DFT results

r²SCAN predicts that ordered Pb₂HgSe₂.₅Te₀.₅ in #164 has a crystal density of 8.600 g/cm³, a mean NN distance of 3.026 Å, a unit-cell parameter a of 4.318 Å, a c of 20.96 Å and an average Hg-site bond length (6 nearest neighbors) of 2.992 Å. r²SCAN gives Nb6NiPt in Pm-3 a crystal density of 10.01 g/cm³, a mean NN distance of 2.624 Å, a unit-cell parameter a of 5.125 Å and an average Nb-site bond length (14 nearest neighbors) of 2.978 Å. r²SCAN predicts that Pd₃PtGe₄ in #6 has a crystal density of 10.30 g/cm³, a mean NN distance of 2.490 Å, a unit-cell parameter a of 5.756 Å, a b-axis length of 3.617 Å, a c of 6.231 Å and a lattice angle β of the conventional cell of 90.06 degrees. r²SCAN predicts that KLaF₄ in #123 has a crystal density of 4.123 g/cm³, a mean NN distance of 2.477 Å, a unit-cell parameter a of 4.076 Å, a c of 6.156 Å and an average K-site bond length (8 nearest neighbors) of 2.683 Å. r²SCAN gives HfSn₃S₇Se in #160 a crystal density of 4.808 g/cm³, a mean NN distance of 2.583 Å, a unit-cell parameter a of 7.461 Å, a c of 18.01 Å and an average Hf-site bond length (6 nearest neighbors) of 2.571 Å. HSE gives Na₂HgSiSe₄ in #121 a crystal density of 5.020 g/cm³, a mean NN distance of 2.557 Å, a unit-cell parameter a of 7.608 Å, a c of 6.750 Å and an average Na-site bond length (14 nearest neighbors) of 3.455 Å. r²SCAN gives Hf₂Mo in #63 a crystal density of 12.70 g/cm³, a mean NN distance of 2.725 Å, a unit-cell parameter a of 3.381 Å, a b-axis length of 14.22 Å, a c of 4.928 Å and an average Hf-site bond length (14 nearest neighbors) of 3.171 Å. HSE gives Ag₂ZnSiS₂Se₂ in #42 a crystal density of 4.856 g/cm³, a mean NN distance of 2.316 Å, a unit-cell parameter a of 7.588 Å, a b-axis length of 7.825 Å, a c of 12.24 Å and an average Zn-site bond length (4 nearest neighbors) of 2.447 Å. r²SCAN gives TiVW₂N₄ in #25 a crystal density of 11.25 g/cm³, a mean NN distance of 2.124 Å, a unit-cell parameter a of 2.774 Å, a b-axis length of 2.841 Å, a c of 9.790 Å and an average V-site bond length (6 nearest neighbors) of 2.129 Å. HSE gives BaSrBiVO₆ in #146 a crystal density of 6.411 g/cm³, a mean NN distance of 2.059 Å, a unit-cell parameter a of 5.955 Å, a c of 14.69 Å and an average V-site bond length (6 nearest neighbors) of 1.938 Å. r²SCAN gives Ti₃ZnC in #194 a crystal density of 5.243 g/cm³, a mean NN distance of 2.248 Å, a unit-cell parameter a of 5.775 Å, a c of 4.846 Å and an average C-site bond length (6 nearest neighbors) of 2.088 Å. r²SCAN gives In4Ga2AlAsSb6 in Cm a crystal density of 5.406 g/cm³, a mean NN distance of 2.672 Å, a unit-cell parameter a of 31.87 Å, a b-axis length of 4.459 Å, a c of 6.310 Å and a lattice angle β of the conventional cell of 101.3 degrees. r²SCAN predicts that GaSi2Ge in R3m has a crystal density of 4.556 g/cm³, a mean NN distance of 2.604 Å, a unit-cell parameter a of 3.741 Å, a c of 17.91 Å and an average Si-site bond length (7 nearest neighbors) of 2.666 Å. HSE predicts that HgBeZn₂S₂Se₂ in #3 has a crystal density of 5.494 g/cm³, a mean NN distance of 2.288 Å, a unit-cell parameter a of 5.481 Å, a b-axis length of 5.568 Å, a c of 5.571 Å and a lattice angle β of the conventional cell of 90.64 degrees. r²SCAN predicts that TaRh in #129 has a crystal density of 14.71 g/cm³, a mean NN distance of 2.614 Å, a unit-cell parameter a of 3.260 Å, a c of 6.032 Å and an average Rh-site bond length (14 nearest neighbors) of 2.933 Å. HSE gives Tl₂GeClBr₃ in #71 a crystal density of 5.262 g/cm³, a mean NN distance of 2.852 Å, a unit-cell parameter a of 5.201 Å, a b-axis length of 5.456 Å, a c of 16.83 Å and an average Tl-site bond length (9 nearest neighbors) of 3.635 Å.